| formula | system | theory | average Zn–C bond length [Å] | average Zn–N bond length [Å] | shortest intermolecular carbon–hydrogen contact distance [Å] | shortest intermolecular H···H distance [Å] | shortest intermolecular C···C distance [Å] | shortest intermolecular zinc–carbon contact distance [Å] |
|---|---|---|---|---|---|---|---|---|
| solid Zn(C13H22N)(Et) (C13H22N has SMILES Cc1c(C)c(CCN(C)C)[c-](C)c1C) | molecular crystal, space group P21/c, 8 formula units per primitive cell | rev-vdW-DF2 | 2.138 | 2.215 | 2.68 | 2.12 | 3.33 | 3.98 |